Simulation summary

Calculations on BaMg9Ag2(301) surface (I4_1/amd, No. 141) with r²SCAN yield a surface energy γ of 0.83 J/m².

With GLLB-SC, we obtain for Ba3Sc2O6 (I4/mmm, No. 139) a calculated offset of the lowest direct bandgap above the fundamental bandgap with the GLLB-SC functional of 0.00 eV.